DFT results

| crystal | functional | remark | work of separation per unit area [J/m2] |
|---|---|---|---|
| tetragonal TiSb2 (110)/orthorhombic InSbS3 (001) | r²SCAN+rVV10 | this method failed a lab check: work of separation | 0.88 |
| tetragonal Nb3B2 (100)/cubic BaF2 (110) | r²SCAN+rVV10 | this method failed a lab check: work of separation | 1.11 |